DFT results

- rubidium lead bromide (RbPbBr₃) (space group No. 63): r2SCAN+rVV10 rigidity modulus 8 GPa, Young's modulus E 22 GPa
- BaSr3Be4F16 (space group P-4): r²SCAN rigidity modulus 30 GPa, Young's modulus E 79 GPa
- TaNi intermetallic (space group No. 63): r²SCAN rigidity modulus 67 GPa, Young's modulus E 184 GPa
- CuSiO₃ (space group No. 51): r2SCAN+U+rVV10 rigidity modulus 32 GPa, Young's modulus E 82 GPa
- ZnB2O4 (space group I-4), no spin: r2SCAN+U rigidity modulus 111 GPa, Young's modulus E 282 GPa
- Ba₂B₂O₅ (space group No. 4): r²SCAN rigidity modulus 21 GPa, Young's modulus E 56 GPa
- NaLi2CaAlSiN4 (space group Pc): r²SCAN rigidity modulus 83 GPa, Young's modulus E 199 GPa
- CuZn₁₆Sn₈Si₈P₃₁ (space group No. 1): r²SCAN rigidity modulus 44 GPa, Young's modulus E 112 GPa
- Ca7Mn8Si17O48 (space group P1): r2SCAN+U rigidity modulus 53 GPa, Young's modulus E 135 GPa
- ordered Cs₁.₅Rb₁.₅In₃Sb₂Te₄ (space group No. 2): r2SCAN+rVV10 rigidity modulus 6 GPa, Young's modulus E 16 GPa
- ordered MgTe₀.₂Se₀.₆S₀.₂ (space group No. 4): r²SCAN rigidity modulus 17 GPa, Young's modulus E 46 GPa
- CsAgHfSe₂S (space group No. 11): r2SCAN+rVV10 rigidity modulus 18 GPa, Young's modulus E 47 GPa
- Zn3Rh2TiO8 (space group C2/m): r²SCAN rigidity modulus 58 GPa, Young's modulus E 158 GPa
- Cd2ZnPSCl (space group Cc): r²SCAN rigidity modulus 14 GPa, Young's modulus E 37 GPa
- Y3GaO6 (space group Cmc21): r²SCAN rigidity modulus 68 GPa, Young's modulus E 178 GPa
- Pb₂InTe₂I (space group No. 63): r²SCAN rigidity modulus 9 GPa, Young's modulus E 22 GPa
- cubic perovskite KPaO₃: r2SCAN+rVV10 rigidity modulus 68 GPa, Young's modulus E 177 GPa
- TlPt3O4 (space group Fm-3m): r²SCAN rigidity modulus 48 GPa, Young's modulus E 131 GPa
- Zn8In2O11 (space group Immm): r²SCAN rigidity modulus 46 GPa, Young's modulus E 124 GPa
- CsLa2SbS2 (space group P-3m1): r2SCAN+rVV10 rigidity modulus 24 GPa, Young's modulus E 61 GPa
- copper telluride (CuTe) (space group No. 156): r2SCAN+rVV10 rigidity modulus 11 GPa, Young's modulus E 30 GPa
- rhodium iridium oxide (RhIrO₄) (space group No. 65): r²SCAN rigidity modulus 107 GPa, Young's modulus E 284 GPa
- Sm3IrIn5 (space group P-62m): r²SCAN rigidity modulus 45 GPa, Young's modulus E 113 GPa
- SnHPO₃ (space group No. 64): r²SCAN rigidity modulus 6 GPa, Young's modulus E 17 GPa
- Pa₃Si₅Se₂ (space group No. 139): r²SCAN rigidity modulus 61 GPa, Young's modulus E 155 GPa
- thallium molybdenum selenide (TlMoSe₂) (space group No. 194): r2SCAN+rVV10 rigidity modulus 19 GPa, Young's modulus E 51 GPa
- Li₃Fe₁₃Co₃₂Sn₁₄P₂ (space group No. 115): r²SCAN rigidity modulus 85 GPa, Young's modulus E 220 GPa
- B₈SbAs₅P₂ (space group No. 6): r²SCAN rigidity modulus 139 GPa, Young's modulus E 314 GPa
- nickel platinum tin antimonide (NiPt₂SnSb₂) (space group No. 194): r²SCAN rigidity modulus 43 GPa, Young's modulus E 116 GPa
- Zn₂AsCl (space group No. 122): r2SCAN+rVV10 rigidity modulus 14 GPa, Young's modulus E 37 GPa
- RhMoO4 (space group Cmmm): r2SCAN+U rigidity modulus 107 GPa, Young's modulus E 282 GPa
- CsC₈Bi₃ (space group No. 11): r2SCAN+rVV10 rigidity modulus 34 GPa, Young's modulus E 85 GPa